ordered GeTe0.75Se0.25 in R3m
functional: r2SCAN+rVV10
nearest neighbours (Ge–Se): 2.61 Å
nearest neighbours (Ge–Te): 2.79 Å

KAg2MnBr8 in P-1
functional: r2SCAN+U+rVV10
nearest neighbours (Ag–Br): 2.54 Å
nearest neighbours (Mn–Br): 2.61 Å
nearest neighbours (K–Br): 3.16 Å

BiIn2S4 in P4/nnc
functional: r2SCAN+rVV10
nearest neighbours (In–S): 2.48 Å
nearest neighbours (Bi–S): 2.83 Å

β-Ca3Al2N4
functional: r2SCAN
nearest neighbours (Al–N): 1.89 Å
nearest neighbours (Ca–N): 2.43 Å